cubic ordered Ge0.5Sn0.5O2 in F-43m, #216
functional: rigid-ion Morse (force field)
shear modulus (VRH average): 20.41 GPa
Young's modulus (Voigt–Reuss–Hill average): 57.06 GPa
C11: 106.8 GPa
C12: 86.10 GPa
C44: 32.05 GPa
Voigt-Reuss-Hill Poisson ratio ν_VRH: 0.398

Si3Sb4 in P63/m
functional: PET-OMat-S (machine-learned potential)
shear modulus (VRH average): 9.32 GPa
Young's modulus (Voigt–Reuss–Hill average): 25.65 GPa
C11: 45.09 GPa
C12: 26.07 GPa
C13: 29.66 GPa
C33: 51.19 GPa